Crystal  Case  Functional  Remark  Core-level Zn 2p3/2 binding energy (from the vacuum level of the adsorbate-free surface, calibrated to one measured line) [eV]
unfunctionalized (101̄0) face of ZnO in the wurtzite structure  surface Zn atom (bonded to 3 O, and to 2 O of the adsorbate; level with the adsorbate-free surface's top heavy atom) beside reacted acetylacetone (enol) (split into C5H7O2 (on Zn) and H (on O)), surface coverage 0.75 nm⁻²  r2SCAN ΔSCF on r2SCAN+rVV10 geometries  its calibration, in a metal, may not carry over; other products may be lower  1026.47